Calculated properties

clean Si0.5Ge0.5(001)-2×1, band of the bend of SiH bonded to two Ge and Si (the higher in wavenumber of 2 such; one mode per cell) at the reacting site after the step BH3(g) → BH2* + H* (at the two atoms of one dimer (bare Si and bare Si)), 2.5 nm² cell by r2SCAN+rVV10 (remark: the product may have lower forms) → harmonic vibrational frequency 614 cm-1, harmonic wavenumber with deuterium substituted for hydrogen 451 cm-1
elemental silicon, bismuth–carbon defect pair (Bi_Si–C_Si), charge 0, spin 1/2, about C3v symmetry, nucleus: Si with 4 Si at 2.35 to 2.36 Å, 3.45 Å from the atom with the most spin, mean of 3 alike by HSE06 (remark: the isotropic part lacks core polarization) → isotropic hyperfine constant a(²⁹Si) -11.7 MHz, axial spin-dipolar term b of the ²⁹Si A-tensor (A∥ = a_iso + 2b) -0.84 MHz
germanium, carbon–vacancy defect pair (C_Ge–V_Ge), at the measured lattice, charge -2, spin 1, about Cs symmetry, nucleus: Ge with 1 C at 1.99 Å and 3 Ge at 2.48 to 2.51 Å, 1.99 Å from the atom with the most spin, mean of 3 alike by HSE06 (remark: the isotropic part lacks core polarization) → smallest-magnitude principal value of the ⁷³Ge hyperfine tensor 5.86 MHz, ⁷³Ge A-tensor principal component (second largest in magnitude) 6.45 MHz, ⁷³Ge A-tensor eigenvalue of largest magnitude 6.78 MHz
indium monophosphide (F4̄3m), In-site Ga in the core of the 90° In-core Shockley partial, Burgers vector 1/6⟨112⟩, line along ⟨110⟩, glide plane (111), core structure: glide set, with the double-period reconstruction, one defect per 16.7 Å of line by HSE06 on r2SCAN geometries (remark: the same calculation in r2SCAN missed its lab check in Si) → defect–dislocation binding energy for q = 0, positive for attraction 0.17 eV
bare Ru(0001) surface, band of the C-H stretch of CH3 bonded to N (the 3rd highest in wavenumber of 3 such; one mode per cell) at the reacting site after the step SiMe3* → SiMe2* + Me* (earlier: SiMe3(NMe2) dissociates at its bond to NMe2), 1.0 nm² cell by PBEsol (remark: not checked against measurements; the product may have lower forms) → absolute IR intensity A per cell (E-field perpendicular to the surface) 3.6 km/mol
lone Ru adatom on a suspended 1H-MoS₂ sheet, one layer thick, where the three S columns around one ring are vacant, at its deepest site by r2SCAN+rVV10 → out-of-plane distance from the centre plane of the sheet 0.98 angstrom, Bader charge of Ru -0.31 e, atomic moment of ruthenium by Hirshfeld analysis 0.00 Bohr magnetons, total magnetization 0.0 Bohr magnetons, shortest ruthenium–molybdenum distance 2.20 angstrom, shortest ruthenium–sulfur distance 2.32 angstrom
amorphous In-Ga oxide (In:Ga = 1:2), O atom (bonded to 1 In and 2 Ga at 1.83 to 2.25 Å), defect-free, quenched sample 4 by HSE06 on r2SCAN geometries (remark: such values missed their lab check; a learned potential made the glass) → NQCC C_Q for ¹⁷O 5.40 MHz
Se at the Cu/TiN coincidence phase boundary with (111) planes facing each other and N-terminated TiN, one solute atom per 0.66 nm², matched at 4:3 surface cells, rotated by 30°, TiN strained by -2.4% and -2.4% by PBEsol (remark: the same calculation in r2SCAN missed its lab check; an idealized interface, with no sites tried inside the TiN) → free-surface minus interface segregation energy per solute atom (Rice-Wang, negative = embrittling), with the solute on the Cu fracture surface -2.14 eV
a-InGaZnO₄ model prepared by cooling at 3 K/ps, O atom (bonded to 3 In; to 2 In and 1 Ga without the defect; 3.30 Å from the defect) at interstitial H (charge -1; as H on metal; nearest metals Zn at 1.6 Å, Ga at 1.7 Å, Zn at 3.0 Å, Ga at 3.2 Å and In at 3.3 Å) by LAK on r2SCAN geometries (remark: such values missed their lab check; a learned potential made the glass; usually not the lowest form at this charge) → NQCC C_Q for ¹⁷O 2.97 MHz
the gas-phase dissociation PdCl2(cod)⁺ → PdCl(cod)⁺ + Cl, cod: 1,5-cyclooctadiene by ωB97M-V//ωB97X-D3(BJ) (remark: not checked against measurements) → dissociation energy D_0 1.39 eV
amorphous In-Ga-Zn oxide (In:Ga:Zn = 2:1:3), O atom (of a hydroxyl; neighbours In at 2.12 Å (which has 5 O), Zn at 2.24 Å (5 O), In at 2.28 Å (6 O); H at 1.009 Å; 1.01 Å from the defect) at interstitial H (charge +1; as a hydroxyl; nearest metals Zn at 2.5 Å, In at 2.7 Å, In at 2.7 Å, In at 2.7 Å and Zn at 2.9 Å), 1 eV broadening, energy scale calibrated to ZnO's measured peak by r2SCAN with a full core hole (remark: such values missed their lab check; a learned potential made the glass; includes a lasting rearrangement of the glass) → O K-edge absorption onset at a cross section of 0.25 Mb 532.92 eV, E_centroid (O K-edge XAS, 528–548 eV) 539.27 eV, oxygen K-edge absorption peak energy (1st of 2 peaks) 535.4 eV, O K-edge NEXAFS peak energy (2nd peak out of 2) 539.6 eV
hafnon (hafnium(IV) silicate), silicon–yttrium defect pair (Si_Hf–Y_Hf), charge -1, atom: O with 2 Si at 1.63 to 1.72 Å and 1 Y at 2.25 Å, 1.7 Å from the defect by r2SCAN ΔSCF (remark: such values missed their lab check) → O 1s core-electron binding energy shift (ΔCEBE) relative to the pristine lattice 0.71 eV, initial-state contribution to the O 1s core-level shift relative to the perfect crystal 0.26 eV, screening contribution to the O 1s binding-energy shift with respect to the pristine crystal 0.45 eV
amorphous In-Ga-Zn-O (In:Ga:Zn = 1:1:4), Zn atom (bonded to 5 O; 3.33 Å from the defect) at interstitial H (charge -1; as H on metal; nearest metals Zn at 1.6 Å, Zn at 1.7 Å, In at 2.9 Å, In at 2.9 Å and Zn at 3.0 Å) by r2SCAN (remark: not checked against measurements; a learned potential made the glass; usually not the lowest form at this charge; without the cell's charged background, about 0.2 eV higher per unit of positive charge; with the core hole its sign may differ) → Zn 1s BE shift (initial state only) vs. mean Zn BE of the defect-free film 0.05 eV, Zn 1s binding energy shift in the initial-state approximation, relative to the same atom without the defect 0.10 eV
F⁻-mediated splitting of SiF₃-OSiH₃ (SiO₂ model cluster) at its Si–O bond under aqueous conditions, no further explicit waters, etchant at 1 mol/L, associative path by B3LYP-D4/C-PCM (remark: this method missed its lab check; rough, as its top isn't a saddle; with so few waters the barrier may be far off) → ΔG(lower → upper point) at T = 25 °C using the barrier-determining pair from ωB97M-V 160.0 kJ/mol
4H-SiC (P63mc), P on C's site next to Ti on Si's site, 4H polytype, charge 0, spin 1/2, on the quasi-cubic site of C and the quasi-cubic site of Si, about Cs symmetry, nucleus: C with 4 Si at 1.87 to 1.89 Å, 4.04 Å from the atom with the most spin, mean of 2 alike by PBEsol on HSE06 geometries (remark: not fully relaxed) → isotropic ¹³C hyperfine coupling constant 26.8 MHz, axial component b of the carbon-13 hyperfine tensor (A∥ = a + 2b) 1.01 MHz, net spin within the atom's Voronoi cell 0.013 electrons
amorphous InGaO_x (In/Ga = 1/5), O atom (bonded to 3 Ga; 3.36 Å from the defect) at an O vacancy (charge 0; the missing O was bonded to 1 In and 2 Ga; nearest metals In at 1.8 Å, Ga at 1.8 Å, Ga at 3.0 Å, Ga at 3.1 Å and Ga at 3.5 Å) by r2SCAN (remark: such values missed their lab check; a learned potential made the glass) → NQCC C_Q for ¹⁷O 5.93 MHz, η (EFG) 0.60
BSG dielectric containing four boron atoms per 15 silicon atoms (represented by Si₃₀B₈O₇₂), reaction Si-O + HCl → Si-Cl + H-O of one molecule with one Si-O bond, lowest found in a search over such bonds by PBE0-D3(BJ) on r2SCAN+rVV10 geometries (remark: the same calculation in r2SCAN+rVV10 missed its lab check on reaction energies; the glass is a bond-switching model) → reaction energy relative to the gas-phase molecule and the pristine glass (negative = exothermic) -0.36 eV
amorphous GaZnO_x (Ga/Zn = 1/2), Zn atom (bonded to 4 O; 3.31 Å from the defect) at an O vacancy holding two H (charge 0; as two H on metals; the missing O was bonded to 1 Ga and 3 Zn; nearest metals Ga at 1.7 Å, Zn at 2.2 Å, Zn at 2.4 Å, Zn at 2.5 Å and Zn at 3.3 Å) by r2SCAN (remark: such values missed their lab check; a learned potential made the glass; includes a lasting rearrangement of the glass) → electric quadrupole interaction constant C_Q(⁶⁷Zn) -13.2 MHz, η (EFG) 0.52
ordered inverse spinel dizinc stannate (P4₁22), substitutional selenium on the oxygen site, on the 8d site with 3 Zn + 1 Sn neighbours at a mean 2.04 Å by DD-RSH-CAM (remark: the host's gap may be too wide) → (4+/2+) transition level above the valence band 1.86 eV, (4+/2+) transition level below the conduction band 2.92 eV, (2+/0) transition level above the valence band 2.35 eV, (2+/0) transition level below the conduction band 2.43 eV
β-Si₃N₄(0001) terminated with 6.0 NH₂ and 6.0 NH groups per nm², reaction N-Zr(NEtMe)3* + NH3 + NH3 → N-Zr(NH2)(NEtMe)2* + HNEtMe + NH3 (co-reactant's ligand exchange; following N-H* + Zr(NEtMe)4 → N-Zr(NEtMe)3* + HNEtMe; the grafted Zr is bonded to one NH and one NH2 of the surface), 1.50 nm² cell by rev-vdW-DF2//r2SCAN+rVV10 (remark: not checked against measurements; includes a rearrangement of the surface) → co-adsorption energy of both molecules before reaction, negative if bound -0.93 eV
OH-terminated m-ZrO₂(1̄11) (4.5 bridging OH nm⁻²), surface Zr atom (bonded to 6 O, and to O of the adsorbate; 1.7 Å below the adsorbate-free surface's top heavy atom) beside intact adsorbed acetone, coverage 0.75 per nm² by r2SCAN ΔSCF on r2SCAN+rVV10 geometries (remark: its lab check passed, but had no case like this; its calibration, in a metal, may not carry over; a bond of the surface opens; less sure for a transition metal in a compound) → BE(Zr 3d5/2) relative to E_vac of the surface prior to adsorption (single-line experimental calibration) 185.98 eV
zinc-blende ZnS(110) with a monolayer of H₂S (one per top-layer Zn) that is one-third dissociated to SH and H, O atom (in OH; bonded to H, and to S of the surface; accepting an H bond from S, donating an H bond to S) of reacted atomic O (turned into OH (with H from the slab, on S)), coverage 0.82 per nm² by r2SCAN ΔSCF on r2SCAN+rVV10 geometries (remark: not checked against measurements; the surface is metastable, as it has a lower form; other products may be lower; less sure, as electrons probably drifted into a level that the hole pulls down) → O 1s BE shift from O with 2 bonded H neighbors in H₂O vapor -2.25 eV, screening contribution to the O 1s binding energy shift with respect to O bound to 2 H atoms in gaseous H₂O -3.82 eV
single Re atom on suspended single-layer 1H-WSe₂ with one V_Se in the top face by RPBE on r2SCAN+rVV10 geometries (remark: not checked against measurements; from below, a trap on the path costs more to leave; assumes that the spin changes freely; leaving the opening costs more) → energy barrier for penetration through the sheet from above, measured from the landing site 2.48 eV, penetration barrier from below, relative to the landing site 0.96 eV
aluminium nitride, substitutional hafnium on the aluminum site, net spin 1 μB at charge 0 and 2 μB at charge -1 by HISS + one-dimensional multiphonon theory with HSE06 coupling (remark: the spin is unsure; such values missed their lab check badly, and real capture can be far faster) → electron capture cross-section σn at 300 K via direct multiphonon emission, defect charge q = 0 before capture 7.8e-15 cm²
third transition state in the aqueous cleavage of the Zn-O bond of Zn(OH)(H2O)2-OIn(OH)2(H2O) (a cluster model of an oxide of In, Ga, Zn or Sn, such as IGZO or ITO) by H2O2 (keeping its O-O bond), 3 further explicit waters, etchant at 1 mol/L, a path on which the metal first binds the new group; at this point: Zn-O breaks by ωB97M-V/SMD//B3LYP-D4 → Wiberg bond index of the Zn–O bond to the leaving group 0.03, central Zn atomic charge (IAO) 1.55 e, IAO charge q(O) of the leaving atom -0.94 e
diffusion of the interstitial N along the coincidence interface of B20 CoSi(001) with Ti-terminated TiN(111), matched at 6:15 surface cells, rotated by 0°, TiN strained by 1.5% and -2.4% by PBEsol (remark: the same calculation in r2SCAN missed its lab check; an idealized interface; not relaxed in its magnetic state; the interface was relaxed in a higher electronic state) → migration barrier Em, [100] direction 1.49 eV, migration barrier Em, [010] direction 1.68 eV, excess migration barrier over bulk for the easiest direction 0.51 eV, migration barrier in the easiest direction minus the bulk's, plus the segregation energy -3.20 eV
Al-site-doped AlAs (F-43m) with 6.8×10²⁰ Be atoms per cm³ (3.12% of that sublattice), periodic array of neutral dopants, at the undoped r2SCAN lattice, no spin-orbit coupling by LAK on r2SCAN geometries (remark: not checked against measurements) → root-mean-square matrix element for hole scattering by dopants, multiplied by the cell volume, at wavevector transfer 0.55 Å⁻¹ and 0.17 eV from the band edge 30 eV Å³
vanadium aluminium carbide (P6₃/mmc), MAX-phase structure, in tension along [2-1-10], other stresses relaxed by PBEsol (remark: past the first instability in r2SCAN) → true tensile stress at 20% strain 33.1 GPa, true tensile stress at 22.5% strain 33.9 GPa, true tensile stress at 25% strain 33.9 GPa, true tensile stress at 27.5% strain 22.2 GPa
bare Cu(100), ordered monolayer of the sulfonic acid C10H5F17O3S (R-SO3H → RSO3* + ½ H2, R = 1H,1H,2H,2H-perfluorodecyl), 3.16 molecules per nm², 1 per cell by r2SCAN+rVV10 on rev-vdW-DF2 geometries (remark: not checked against measurements) → monolayer formation energy per molecule from the uncoated substrate and the vapor (negative values favorable) -2.53 eV, substrate work function before coating 4.66 eV
amorphous InZnO_x (In/Zn = 1/3), Zn atom (bonded to 4 O; 3.35 Å from the defect) at interstitial H (charge -1; as a hydroxyl; nearest metals Zn at 2.2 Å, Zn at 2.4 Å, Zn at 2.5 Å, Zn at 2.5 Å and Zn at 2.6 Å) by HSE06 on r2SCAN geometries (remark: such values missed their lab check; a learned potential made the glass; it may ionize in a larger cell; metals trap two of the electrons, and in HSE06 such forms are almost never as stable as charge +1) → electric quadrupole interaction constant C_Q(⁶⁷Zn) 13.9 MHz
amorphous In-Ga-Zn-O (In:Ga:Zn = 3:1:1), In atom (bonded to 6 O at 2.07 to 2.32 Å), defect-free, quenched sample 7 by r2SCAN (remark: such values missed their lab check, which had only other elements; a learned potential made the glass) → C_Q(¹¹⁵In) -195 MHz, η (EFG) 0.75
hydrogen loss from adsorbed HCOOH (HCOOH* → COOH* + H*) on the Rh(211) slab carrying 1.7 preadsorbed C5H4Me groups per nm², 1.78 nm² cell by harmonic transition-state theory on RPBE//rev-vdW-DF2 (remark: the layer has a lower arrangement that the search missed; no saddle, as the path falls straight to the products) → base-10 logarithm of the forward reaction rate constant in s⁻¹ at 200 °C 11.9, base-10 logarithm of the forward reaction rate constant in s⁻¹ at 300 °C 12.0, base-10 logarithm of the forward reaction rate constant in s⁻¹ at 400 °C 12.0, log10(k_rev/s⁻¹) at 300 °C, per site at unit coverages 3.7